DFT results

Within LAK ΔSCF on r²SCAN geometries, a Ga atom (neighbours O at 1.81, 1.83 and 1.92 Å; H at 1.65 Å; nearest metal Zn at 3.06 Å; 1.65 Å from the defect) at an O vacancy holding two H (charge +2; as one H on metal and a hydroxyl; the missing O was bonded to 1 In, 1 Ga and 2 Zn; nearest metals Ga at 1.9 Å, Zn at 2.1 Å, Zn at 2.5 Å, In at 2.6 Å and Ga at 3.5 Å) in a-InGaZnO$_4$ model prepared by cooling at 3 K/ps (remark: not checked against measurements; a learned potential made the glass; includes a lasting rearrangement of the glass; without the cell's charged background, about 0.2 eV higher per unit of positive charge) is found to have a core-level Ga 2p binding-energy shift (relative to its element's mean in the defect-free film) of -0.04 eV. A Si-for-Ga substitution adjacent to a C-for-O substitution ($\mathrm{Si_{Ga}}$–$\mathrm{C_{O}}$) in beta-gallium oxide (C2/m) (charge -1, on the O site with 4 Ga at 1.87 to 2.07 Å and the Ga site with 4 O at 1.84 to 1.87 Å, atom: Ga with 1 C at 1.95 Å and 5 O at 1.97 to 2.24 Å, 2.0 Å from the defect) was studied in HSE06 ΔSCF on r²SCAN geometries (remark: such values missed their lab check, which had only other elements), where its core-level Ga 2p binding-energy shift (relative to the same site in the perfect crystal) equals -1.22 eV and its core-level Ga 2p binding-energy shift (relative to the mean over Ga's sites in the perfect crystal) equals -1.27 eV.